Simulation summary

MnOF2 in #14, (010) slab, slab thickness = 4.9 Å
functional: HSE06
largest spin moment on one atom: 4.084 μB